At the LAK on r2SCAN geometries level, an O atom (bonded to 1 In and 3 Zn; 2.80 Å from the defect) at interstitial H (charge +1; as a hydroxyl; nearest metals Ga at 2.5 Å, Zn at 2.5 Å, Zn at 2.5 Å, Zn at 2.6 Å and Ga at 3.0 Å) in glassy InGaZnO4 (remark: such values missed their lab check; a learned potential made the glass) shows a C_Q(¹⁷O) of 3.24 MHz.